First-principles data

bare Ta(110), ordered monolayer of the phosphonic acid C11H25O3P (R-PO(OH)2 → RPO3H* + ½ H2, R = undecyl), 5.21 molecules per nm², 2 per cell
functional: rev-vdW-DF2
remark: this kind of calculation missed its lab check
film thickness from the topmost atom of the uncoated substrate to the topmost atom of the monolayer, ignoring hydrogen: 16.0 angstrom

bare Ag(111) substrate, ordered monolayer of the phosphonic acid C12H27O3P (R-PO(OH)2 → RPO3* + H2, R = dodecyl), packing density 3.97 molecules/nm², 2 per supercell
functional: rev-vdW-DF2
remark: this kind of calculation missed its lab check
film thickness from the topmost atom of the uncoated substrate to the topmost atom of the monolayer, ignoring hydrogen: 13.6 angstrom

clean AlN(101̄0) surface, ordered monolayer of the alcohol C4H10O (R-OH → RO* + H*, R = butyl, H* on a surface anion), packing density 3.24 molecules/nm², 1 per supercell
functional: rev-vdW-DF2
remark: this kind of calculation missed its lab check
film thickness from the topmost atom of the uncoated substrate to the topmost atom of the monolayer, ignoring hydrogen: 3.6 angstrom

α-SiO₂(0001) (quartz) bearing 9.7 geminal Si-OH groups per nm², ordered monolayer of the silanetriol C7H10O3Si (O-H* + R-Si(OH)3 → O-Si(OH)2R* + H2O, R = benzyl), packing density 4.87 molecules/nm², 2 per supercell
functional: rev-vdW-DF2
remark: this kind of calculation missed its lab check; the silanes aren't cross-linked; includes a rearrangement of the surface
film thickness from the topmost atom of the uncoated substrate to the topmost atom of the monolayer, ignoring hydrogen: 7.2 angstrom

bare tetragonal SrTiO3(001), SrO-ended, ordered monolayer of the alcohol C4H10O (R-OH → RO* + H*, R = butyl, H* on a surface anion), packing density 3.3 molecules/nm², 1 per supercell
functional: rev-vdW-DF2
remark: this kind of calculation missed its lab check
film thickness from the topmost atom of the uncoated substrate to the topmost atom of the monolayer, ignoring hydrogen: 3.5 angstrom

clean hexagonal La₂O₃(0001) slab, ordered monolayer of the thiol C10H5F17S (R-SH → RS* + H*, R = 1H,1H,2H,2H-perfluorodecyl, H* on a surface anion), packing density 2.49 molecules/nm², 1 per supercell
functional: rev-vdW-DF2
remark: this kind of calculation missed its lab check; includes a rearrangement of the surface
film thickness from the topmost atom of the uncoated substrate to the topmost atom of the monolayer, ignoring hydrogen: 11.7 angstrom

bare rutile GeO2(110), ordered monolayer of the alcohol C12H26O (R-OH → RO* + H*, R = dodecyl, H* on a surface anion), 3.74 molecules per nm², 2 per cell
functional: rev-vdW-DF2
remark: this kind of calculation missed its lab check; sensitive to the slab's thickness; protons moved, so the layer isn't quite the equation's product
film thickness from the topmost atom of the uncoated substrate to the topmost atom of the monolayer, ignoring hydrogen: 11.4 angstrom

bare Cu(110), ordered monolayer of the thiol C18H38S (R-SH → RS* + ½ H2, R = octadecyl), 3.72 molecules per nm², 1 per cell
functional: rev-vdW-DF2
remark: this kind of calculation missed its lab check; without the metal adatoms that real thiolates bind
film thickness from the topmost atom of the uncoated substrate to the topmost atom of the monolayer, ignoring hydrogen: 17.0 angstrom

clean (101) facet of anatase-phase TiO₂, ordered monolayer of the carboxylic acid C12H24O3 (R-COOH → RCOO* + H*, R = 11-hydroxyundecyl, H* on a surface anion), packing density 2.58 molecules/nm², 1 per supercell
functional: rev-vdW-DF2
remark: this kind of calculation missed its lab check
film thickness from the topmost atom of the uncoated substrate to the topmost atom of the monolayer, ignoring hydrogen: 8.4 angstrom

bare Au(111) substrate, ordered monolayer of the amine C10H6F17N (R-NH2 → RNH2*, R = 1H,1H,2H,2H-perfluorodecyl), packing density 3.43 molecules/nm², 1 per supercell
functional: rev-vdW-DF2
remark: this kind of calculation missed its lab check; without the herringbone reconstruction
film thickness from the topmost atom of the uncoated substrate to the topmost atom of the monolayer, ignoring hydrogen: 13.4 angstrom

bare Rh(111) substrate, ordered monolayer of the carboxylic acid C12H22O2 (R-COOH → RCOO* + ½ H2, R = undec-10-enyl), packing density 4.02 molecules/nm², 1 per supercell
functional: rev-vdW-DF2
remark: this kind of calculation missed its lab check
film thickness from the topmost atom of the uncoated substrate to the topmost atom of the monolayer, ignoring hydrogen: 12.7 angstrom

bare NiAl(110), ordered monolayer of the thiol C6H5F9S (R-SH → RS* + ½ H2, R = 1H,1H,2H,2H-perfluorohexyl), 3.46 molecules per nm², 2 per cell
functional: rev-vdW-DF2
remark: this kind of calculation missed its lab check
film thickness from the topmost atom of the uncoated substrate to the topmost atom of the monolayer, ignoring hydrogen: 8.6 angstrom

unpassivated (101̄0) face of wurtzite ZnO, ordered monolayer of the phosphonic acid C11H26NO3P (R-PO(OH)2 → RPO3H* + H*, R = 11-aminoundecyl, H* on a surface anion), packing density 2.39 molecules/nm², 2 per supercell
functional: rev-vdW-DF2
remark: this kind of calculation missed its lab check; protons moved, so the layer isn't quite the equation's product
film thickness from the topmost atom of the uncoated substrate to the topmost atom of the monolayer, ignoring hydrogen: 10.1 angstrom

bare Al(111) substrate, ordered monolayer of the amine C4H11N (R-NH2 → RNH2*, R = butyl), packing density 4.84 molecules/nm², 1 per supercell
functional: rev-vdW-DF2
remark: this kind of calculation missed its lab check
film thickness from the topmost atom of the uncoated substrate to the topmost atom of the monolayer, ignoring hydrogen: 6.7 angstrom

clean TiC(100) surface, ordered monolayer of the phosphonic acid C12H27O3P (R-PO(OH)2 → RPO3H* + ½ H2, R = dodecyl), packing density 3.57 molecules/nm², 1 per supercell
functional: rev-vdW-DF2
remark: this kind of calculation missed its lab check
film thickness from the topmost atom of the uncoated substrate to the topmost atom of the monolayer, ignoring hydrogen: 12.7 angstrom

clean RuAl(110) surface, ordered monolayer of the thiol C18H38S (R-SH → RS* + ½ H2, R = octadecyl), packing density 3.99 molecules/nm², 1 per supercell
functional: rev-vdW-DF2
remark: this kind of calculation missed its lab check; r2SCAN+rVV10's magnetism here may be an artefact
film thickness from the topmost atom of the uncoated substrate to the topmost atom of the monolayer, ignoring hydrogen: 18.0 angstrom

β-Si3N4(0001) with 6.0 OH and 6.0 NH per nm², ordered monolayer of the aminosilane C10H16F9NSi (O-H* + R-SiMe2(NMe2) → O-SiMe2R* + HNMe2, R = 1H,1H,2H,2H-perfluorohexyl), 2 molecules per nm², 1 per cell
functional: rev-vdW-DF2
remark: this kind of calculation missed its lab check
film thickness from the topmost atom of the uncoated substrate to the topmost atom of the monolayer, ignoring hydrogen: 8.6 angstrom

clean MgO(100) surface, ordered monolayer of the alcohol C12H26O (R-OH → RO* + H*, R = dodecyl, H* on a surface anion), packing density 3.79 molecules/nm², 1 per supercell
functional: rev-vdW-DF2
remark: this kind of calculation missed its lab check; protons moved, so the layer isn't quite the equation's product
film thickness from the topmost atom of the uncoated substrate to the topmost atom of the monolayer, ignoring hydrogen: 12.1 angstrom

bare Pd(111) substrate, ordered monolayer of the thiol C10H5F17S (R-SH → RS* + ½ H2, R = 1H,1H,2H,2H-perfluorodecyl), packing density 2.54 molecules/nm², 1 per supercell
functional: rev-vdW-DF2
remark: this kind of calculation missed its lab check; r2SCAN+rVV10's magnetism here may be an artefact
film thickness from the topmost atom of the uncoated substrate to the topmost atom of the monolayer, ignoring hydrogen: 11.0 angstrom

bare Re(0001) substrate, ordered monolayer of the amine C4H11N (R-NH2 → RNH2*, R = butyl), packing density 4.36 molecules/nm², 2 per supercell
functional: rev-vdW-DF2
remark: this kind of calculation missed its lab check
film thickness from the topmost atom of the uncoated substrate to the topmost atom of the monolayer, ignoring hydrogen: 7.0 angstrom

uncoated rutile-phase SnO₂(110), ordered monolayer of the sulfonic acid C6H6O3S (R-SO3H → RSO3* + H*, R = phenyl, H* on a surface anion), packing density 3.11 molecules/nm², 2 per supercell
functional: rev-vdW-DF2
remark: this kind of calculation missed its lab check; sensitive to the slab's thickness
film thickness from the topmost atom of the uncoated substrate to the topmost atom of the monolayer, ignoring hydrogen: 4.9 angstrom